DFT results

* Hf4PdGa (P4/mcc), Pt_Pd, substitution level 1/4: GGA-PBEsol density of electronic states g(E) within roughly 0.4 eV on either side of the Fermi level 1.061 states/eV per atom